Calculated properties

LAK on r2SCAN geometries gives an O atom (bonded to 3 In and 1 Zn; 3.51 Å from the defect) at interstitial H (charge -1; as H on metal; nearest metals In at 1.9 Å, In at 2.0 Å, Zn at 2.7 Å, In at 2.9 Å and In at 3.5 Å) in amorphous indium-zinc oxide (5:1 In:Zn) (remark: such values missed their lab check; a learned potential made the glass; usually not the lowest form at this charge; includes a lasting rearrangement of the glass) a quadrupole coupling C_Q of ¹⁷O of -2.44 MHz.
HSE gives an N vacancy near the Si$_{2}$N$_{2}$O-on-Si(001) interface after Cl addition to the defect (in the silicon, 0.2 Å away from interface 1) (remark: one site in one model; not checked against measurements) a binding energy (positive if bound) relative to a free Cl atom (charge 0 before and after) of 1.93 eV and a binding energy (positive if bound) relative to a free Cl atom (Fermi level at the CBM of Si) of 1.56 eV.
LC-ωPBE-D3(BJ)/SMD//B3LYP-D4 gives Ge-O bond breaking by H2O in the water-solvated Ge(OH)-OGeOH cluster model of GeO (associative mechanism, in pure water, 3 extra water molecules treated explicitly) (remark: this method missed its lab check) a Gibbs energy of the reactant complex relative to the separated reactants (25 °C) of 21.8 kJ/mol, a Gibbs energy of the first intermediate relative to the separated reactants (adduct, 25 °C) of -11.2 kJ/mol, a Gibbs energy of the second transition state relative to the separated reactants (3 H transfers, 25 °C) of 18.8 kJ/mol, a Gibbs energy of the second intermediate relative to the separated reactants (adduct, 25 °C) of -9.0 kJ/mol, a Gibbs energy of the third transition state relative to the separated reactants (Ge-O forms and Ge-O breaks, 25 °C) of 9.6 kJ/mol and a Gibbs energy of the product complex relative to the separated reactants (25 °C) of -3.1 kJ/mol.
r2SCAN+rVV10//rev-vdW-DF2 predicts that the reaction 1/2 [Cu(iPr-amd)]2(g) + 1/2 N2O(g) → Cu(s) + CH3CH(CH3)NC(CH3)NC(CH3)CH3(g) + 1/2 N2(g) + 1/2 H2O(g) (iPr-amd: N,N'-diisopropylacetamidinate) (remark: this method missed its lab check, putting depositions too far uphill) has an electronic reaction energy of -0.93 eV, a reaction free energy with each gas at 1 bar (200 °C) of -1.96 eV, a reaction free energy with each gas at 1 bar (300 °C) of -2.15 eV and a reaction free energy with each gas at 1 bar (400 °C) of -2.35 eV.
PBEsol on HSE06 geometries predicts that Ni$_{Y}$ in cubic Y$_{2}$O$_{3}$ [Ia$\bar{3}$, #206] (charge -2, spin 1/2, on the Y site with 6 O at a mean 2.28 Å, about C1 symmetry, nucleus: O with 1 Ni at 2.06 Å and 3 Y at 2.22 to 2.29 Å, 2.06 Å from the atom with the most spin) has an isotropic ¹⁷O hyperfine coupling a of -28.1 MHz, an axial ¹⁷O hyperfine coupling b (A∥ = a + 2b) of -7.81 MHz, a quadrupole coupling eQVzz/h of ¹⁷O of -3.08 MHz and a net spin on the atom (in its Voronoi cell) of 0.045 electrons.
r2SCAN+rVV10 gives the reaction Si-O + HBr → Si-Br + H-O of one molecule with one Si-O bond in HfSiO$_{4}$ glass (for one representative 1.6 Å Si–O bond, attacked Si coordinated by 4 O, leaving O by 2 Si, Si–O–Si angle 131°) (remark: this method missed its lab check on reaction energies; a learned potential made the glass; the search is unsure in glasses with a metal; the molecule splits at another bond first; the attacked bond doesn't fully break) a free energy of reaction (each gas at 1 bar, 25 °C) of 2.14 eV, a free energy of reaction (each gas at 1 bar, 400 °C) of 2.73 eV and a free energy of reaction (each gas at 1 bar, 900 °C) of 3.47 eV.
rev-vdW-DF2 predicts that the CHC(C)CH(O)CC adsorbate on Ir(100) has a net Bader charge on the adsorbate of -1.38 e, a work function change on adsorption (one adsorbate per 1.19 nm²) of -0.52 eV and a highest harmonic wavenumber of the adsorbate of 3044 cm-1.
r2SCAN+rVV10 gives the reaction O-H* + O-GaCl2* → (O)2GaCl* + HCl (later ligand exchange; following O-H* + GaCl3 → O-GaCl2* + HCl; the grafted Ga is bonded to one O and one OH of the surface) on amorphous SiO$_{2}$ surface with 4.1 OH groups per square nanometer (A$_{cell}$ = 1.45 nm²) (remark: one patch of a glass that a learned potential made; other bonds change too) a zero-point correction to the reaction energy (to the separated products) of -0.14 eV.